DFT results

monoclinic Al2In2N3P in Pm, neutral P vacancy (VP), 32-atom cell by GGA-PBEsol -> density of states within about 0.4 eV of the Fermi level 0.103 states/eV per atom
tetragonal Al6CaIr in P4/mmm by SCAN+rVV10 -> density of states within about 0.4 eV of the Fermi level 0.345 states/eV per atom
face-centered cubic rhodium by HSEsol -> density of states within about 0.4 eV of the Fermi level 0.929 states/eV per atom
monoclinic HfSe3TeTi in Pm, neutral Hf vacancy (VHf), 24-atom cell by HSE06+D3(BJ) (remark: doubtful: the cell, or its vacuum, may be too small for this result) -> density of states within about 0.4 eV of the Fermi level 0.243 states/eV per atom
cubic NiRhScY in F-43m, Nb-for-Sc substitution (NbSc), 1 in 8 by r²SCAN+SOC -> density of states within about 0.4 eV of the Fermi level 0.642 states/eV per atom
trigonal Al3PdRh2Zr3 in P31m by HSE12 -> density of states within about 0.4 eV of the Fermi level 0.330 states/eV per atom
triclinic Au8Ga2Sc in P-1 by HSE -> density of states within about 0.4 eV of the Fermi level 0.235 states/eV per atom
rhombohedral Fe4Ge3Si in R3 by r²SCAN -> density of states within about 0.4 eV of the Fermi level 0.704 states/eV per atom, spin polarisation near the Fermi level -46.76 %, largest spin moment on one atom 1.829 μB, energy of mixing from FeSi and FeGe in the P213 structure 31.30 meV/atom
tetragonal GaGeMn in P4/nmm, As-for-Ga substitution (AsGa), 1 in 8 by LDA -> density of states within about 0.4 eV of the Fermi level 0.679 states/eV per atom, spin polarisation near the Fermi level -41.48 %, net spin moment of the cell 9.983 μB, largest spin moment on one atom 1.451 μB
tetragonal AlNbNi2 in P4/mmm, Au-for-Ni substitution (AuNi), 25% Au by HSE -> density of states within about 0.4 eV of the Fermi level 0.543 states/eV per atom
monoclinic AuSc4Se3 in P2/c, neutral Se-on-Sc antisite (SeSc) (next to 1 Au and 5 Se), 32-atom cell by GGA-PBEsol -> density of states within about 0.4 eV of the Fermi level 0.532 states/eV per atom
triclinic Ba8CaSr2 in P-1, neutral Ba vacancy (VBa) (next to 7 Ba and 1 Sr), 33-atom cell by vdW-DF3-opt1 -> density of states within about 0.4 eV of the Fermi level 1.581 states/eV per atom
tetragonal Au2GaTi in P4/mmm, neutral Ga-on-Au antisite (GaAu), 32-atom cell by r²SCAN -> density of states within about 0.4 eV of the Fermi level 0.500 states/eV per atom, spin polarisation near the Fermi level 13.23 %, net spin moment of the cell 7.579 μB, largest spin moment on one atom 0.756 μB
trigonal AlAsIn3Sb3 in P3m1, Zn-for-Al substitution (ZnAl), 1 in 4 by GGA-PBEsol -> density of states within about 0.4 eV of the Fermi level 0.158 states/eV per atom
tetragonal CCoLa2Pd in P4/mmm, Cd-for-Pd substitution (CdPd), 1 in 6 by r²SCAN -> density of states within about 0.4 eV of the Fermi level 0.520 states/eV per atom
MoSi2-type PdTi2 in I4/mmm by rev-vdW-DF2 -> density of states within about 0.4 eV of the Fermi level 0.780 states/eV per atom
tetragonal BaGe2IrPt in I-4m2, neutral Ba vacancy (VBa), 25-atom cell by HSE -> density of states within about 0.4 eV of the Fermi level 0.245 states/eV per atom
La2RhAu3Zn4 in P-4m2 by BEEF-vdW -> density of states within about 0.4 eV of the Fermi level 0.642 states/eV per atom
rhombohedral InIr2Sc4 in R-3m, neutral Sc vacancy (VSc) (10-fold site), 49-atom cell by SG4 -> density of states within about 0.4 eV of the Fermi level 0.677 states/eV per atom
rhombohedral C7Ta3Ti2V2 in R-3m, Ge-for-C substitution (Ge_{C}) (next to 3 Ta and 3 Ti), 14.3% Ge by HSE -> density of states within about 0.4 eV of the Fermi level 0.326 states/eV per atom
BaVO2H in P4/mmm, neutral O interstitial, 30-atom cell by r²SCAN -> density of states within about 0.4 eV of the Fermi level 0.253 states/eV per atom, spin polarisation near the Fermi level 99.97 %, net spin moment of the cell 12 μB, largest spin moment on one atom 1.576 μB
orthorhombic NiBi (nickel bismuthide) in Cmcm, Al-for-Ni substitution (AlNi), 1 in 12 by GGA-PBEsol -> density of states within about 0.4 eV of the Fermi level 0.627 states/eV per atom
orthorhombic CuGe2Ni5 in Pbam by SOGGA11 -> density of states within about 0.4 eV of the Fermi level 0.528 states/eV per atom
D022 vanadium trialuminide, Mn-for-Al substitution (Mn_{Al}) (site 1 of 2), 3.7% Mn by HSE (remark: doubtful: the average over energy may be far from the value at the Fermi level itself, and can even change the other way) -> density of states within about 0.4 eV of the Fermi level 0.158 states/eV per atom
monoclinic HfNScZr2 in P2/m by GGA-PBEsol -> density of states within about 0.4 eV of the Fermi level 0.888 states/eV per atom
tetragonal Ag3CuIn8 in P422 by BEEF-vdW -> density of states within about 0.4 eV of the Fermi level 0.386 states/eV per atom
trigonal Al3Pt2 in P-3m1 by r²SCAN -> density of states within about 0.4 eV of the Fermi level 0.185 states/eV per atom
HfGa2-type Al2Ti, Mg-for-Al substitution (MgAl) (next to 8 Al and 4 Ti), 1 in 16 by LDA -> density of states within about 0.4 eV of the Fermi level 0.467 states/eV per atom
La4SnAsS2 in P2/m, Si substituting for As, 1 in 4 by HISS -> density of states within about 0.4 eV of the Fermi level 0.225 states/eV per atom
monoclinic AlAsB3N3 in Pm, C-for-N substitution (CN) (site 3 of 3), 1 in 12 by LDA -> density of states within about 0.4 eV of the Fermi level 0.107 states/eV per atom
triclinic Sc3Se2Te2 in P-1 by r²SCAN -> density of states within about 0.4 eV of the Fermi level 0.363 states/eV per atom
orthorhombic Al3Ta2Zn3 in Pmmm by HISS -> density of states within about 0.4 eV of the Fermi level 0.228 states/eV per atom